Calculated properties

According to PBEsol, a neutral Si-on-W antisite in TaWSi4 in C2/m (36-atom cell, from the pure elements) has a formation enthalpy of 3.65 eV.
According to SevenNet-l3i5 (machine-learned potential), a neutral vacant S site in B1 lead sulfide (32-atom supercell, Pb-rich conditions) has a formation enthalpy of 0.82 eV.
At the rSCAN level, a neutral vacant Cu site (5-fold site) in SrCu₂Sb₂ in P4/nmm (30-site supercell, all Δμ = 0 relative to the elemental phases) (remark: doubtful: it includes the strain energy of another functional's geometry) shows a formation enthalpy of 0.14 eV.
According to r2SCAN+D3(BJ), a neutral vacant Te site (next to 3 Sn) in TiSnS₂Te₂ in P3m1 (24-site supercell, all Δμ = 0 relative to the elemental phases) has a formation enthalpy of 0.58 eV.
At the PET-OMat-S (machine-learned potential) level, a neutral Sn-on-Pt antisite in SnPt2Se6 in P-3m1 (36-atom cell, from the pure elements) (remark: doubtful: it includes the strain energy of another functional's geometry) shows a formation enthalpy of 0.34 eV.
According to PBE, a neutral vacant Ga site in alpha-gallium fluoride (32-atom supercell, Ga-rich conditions) has a formation enthalpy of 13.71 eV.
According to r2SCAN+rVV10, a neutral Ge-on-Se antisite (next to 3 Ge and 3 Se) in GeSb₂Se₄ in R3̄m (28-site supercell, all Δμ = 0 relative to the elemental phases) (remark: doubtful: it includes the strain energy of another functional's geometry) has a formation enthalpy of -0.02 eV.
According to LDA, a neutral interstitial N atom in L12 scandium trialuminide (32-atom supercell, Sc-rich conditions) has a formation enthalpy of -1.20 eV.
At the MACE-MPA-0+D3(BJ) (machine-learned potential) level, a neutral Y-on-Sc antisite (site 2 of 3) in YSc2N3 in Pmmm (24-atom cell, from the pure elements) shows a formation enthalpy of 0.87 eV.
At the r2SCAN level, a neutral Ge vacancy (site 2 of 15) in Ge15Si in Pm (32-atom cell, Ge-rich) (remark: doubtful: it includes the strain energy of another functional's geometry) shows a formation enthalpy of 2.93 eV.
According to r2SCAN, a neutral Ca-on-Li antisite in lithium calcium silicate in I4̄2m (32-site supercell, all Δμ = 0 relative to the elemental phases) has a formation enthalpy of 3.61 eV.
At the LDA level, a neutral vacant As site (site 3 of 5) in Ga₄AlAs₅ in Cm (30-site supercell, all Δμ = 0 relative to the elemental phases) shows a formation enthalpy of 3.62 eV.
At the MACE-MPA-0 (machine-learned potential) level, a neutral Hf-on-Zr antisite in ZrHfCN in R3m (28-site supercell, all Δμ = 0 relative to the elemental phases) shows a formation enthalpy of -0.23 eV.
At the BLYP level, a neutral O vacancy (site 5 of 5) in K2TaNbO6 in Pm (30-atom cell, from the pure elements) (remark: doubtful: it includes the strain energy of another functional's geometry) shows a formation enthalpy of 5.25 eV.
At the LDA level, a neutral vacant Se site (site 1 of 3) in In₃GaSe₃S in P3m1 (32-site supercell, all Δμ = 0 relative to the elemental phases) (remark: doubtful: it includes the strain energy of another functional's geometry) shows a formation enthalpy of 2.32 eV.
According to PET-OMat-S (machine-learned potential), a neutral interstitial Cu atom in MgHgZn₂S₄ in P3m1 (32-site supercell, all Δμ = 0 relative to the elemental phases) has a formation enthalpy of 1.03 eV.
According to LDA, a neutral S-on-Ni antisite in nickel cobalt sulfide in I4₁/amd (28-site supercell, all Δμ = 0 relative to the elemental phases) (remark: doubtful: it includes the strain energy of another functional's geometry) has a formation enthalpy of 2.87 eV.
According to PBEsol, a neutral As interstitial in zinc-blende GaAs in F-43m (32-atom cell, As-rich) has a formation enthalpy of 3.26 eV.
According to LDA, a neutral vacant Si site (site 8 of 8) in GeSi₂ in Cm (36-atom supercell, Ge-rich conditions) (remark: doubtful: it includes the strain energy of another functional's geometry) has a formation enthalpy of 2.88 eV.
At the LDA level, neutral interstitial O in YScTa₂O₈ in P2 (24-site supercell, all Δμ = 0 relative to the elemental phases) (remark: doubtful: it includes the strain energy of another functional's geometry) shows a formation enthalpy of 0.52 eV.
According to PET-MAD-S 1.6+D3(BJ) (machine-learned potential), a neutral vacant Hg site (site 3 of 4) in Hg₄ZnTe₅ in Cm (30-site supercell, all Δμ = 0 relative to the elemental phases) has a formation enthalpy of 1.37 eV.
At the SevenNet-0 (machine-learned potential) level, a neutral vacant Ti site (8-fold site) in Ti₅Ge₃ in P6₃/mcm (32-atom supercell, Ti-rich conditions) shows a formation enthalpy of 1.83 eV.
At the PET-OMat-S (machine-learned potential) level, a neutral vacant Al site in wurtzite aluminum nitride (36-atom supercell, Al-rich conditions) shows a formation enthalpy of 9.48 eV.
According to optB88-vdW, a neutral interstitial H atom in In₆PAs₅ in P3m1 (36-site supercell, all Δμ = 0 relative to the elemental phases) (remark: doubtful: it includes the strain energy of another functional's geometry) has a formation enthalpy of 1.55 eV.